First-principles data

We ran DD-PBE0 on HSE06 geometries on S on O's site in monoclinic ZrO2 in P21/c (charge +1, spin 1/2, on the O site with 3 Zr at a mean 2.09 Å, about C1 symmetry, nucleus: Zr with 6 O at 2.06 to 2.27 Å and 1 S at 2.45 Å, 2.45 Å from the atom with the most spin) (remark: this charge is never the stable one; the isotropic part is numerically unsure by about 3 MHz; the isotropic part lacks core polarization) and found that its ⁹¹Zr isotropic hyperfine coupling constant is -5.62 MHz.